Relaxed structures from a DFT study of Re on Ga's site in Ga7AlAs8 (F-43m)

They can include metastable forms and reference structures, such as a clean host or a free molecule. Learned potentials proposed many of the starting structures, and made any amorphous part.

A periodic cell (Al4As32Ga27Re, charge +1, net moment 1 μB), relaxed in DD-RSH-CAM:
64
Lattice="0 11.3396 0 -11.3396 0 0 0 0 11.3396" pbc="T T T"
Ga -8.504 2.836 0.022
Al -0.012 5.664 0.01
Ga -2.844 8.496 0.018
Al -5.676 11.328 0.01
Re -0.024 11.315 0.019
As -7.076 1.414 1.411
As -1.391 1.387 1.382
As -4.243 4.249 1.416
As -9.926 4.263 1.411
As -7.091 7.097 1.415
As -1.414 7.083 1.416
As -9.952 9.949 1.382
As -4.256 9.926 1.416
Ga -8.5 0.029 2.84
Ga -11.311 2.84 2.84
Ga -5.67 2.84 2.83
Ga -8.5 5.67 2.83
Ga -2.838 5.674 2.837
Ga -5.666 8.502 2.837
Ga -0.012 8.488 2.849
Ga -2.852 11.328 2.849
As -1.417 4.252 4.245
As -7.088 9.923 4.245
As -9.936 1.404 4.267
As -4.26 1.426 4.256
As -7.081 4.258 4.252
As -9.914 7.08 4.256
As -4.265 7.075 4.257
As -1.417 9.923 4.252
Ga -5.679 0.007 5.676
Ga -8.502 2.838 5.66
Ga -2.837 2.844 5.667
Ga -11.332 5.661 5.676
Al -5.674 5.666 5.669
Ga -8.496 8.503 5.667
Ga -2.84 8.499 5.656
Al -0.012 11.328 5.671
As -7.099 1.426 7.096
As -1.415 1.418 7.069
As -9.913 4.24 7.096
As -4.26 4.259 7.08
As -7.081 7.079 7.08
As -1.418 7.094 7.081
As -9.922 9.925 7.069
As -4.245 9.921 7.081
Ga -2.847 0.034 8.489
Ga -5.664 2.834 8.501
Ga -0.019 2.834 8.502
Ga -8.506 5.676 8.501
Ga -2.834 5.672 8.491
Ga -11.306 8.493 8.489
Ga -5.668 8.506 8.491
Ga -8.505 11.32 8.502
As -4.272 1.4 9.934
As -7.1 4.24 9.91
As -1.412 4.268 9.917
As -9.94 7.068 9.934
As -4.25 7.09 9.91
As -7.072 9.928 9.917
As -1.38 9.96 9.926
As -9.987 1.353 9.971
Ga -2.847 2.846 11.291
Ga -5.674 5.665 11.33
Ga -8.493 8.493 11.291
